First-principles data

Ag₂BiAsO₆ in No. 5, under uniaxial strain of +2.4% in the [100] direction by HSE06 => ΔE vs. the undeformed cell 3.770 meV/atom, σ_uniaxial (tensile > 0) 3.739 GPa
CuAg₂Sn in No. 12 by PET-OMAD-S (machine-learned potential) => average volume per atom 16.8 Å³/atom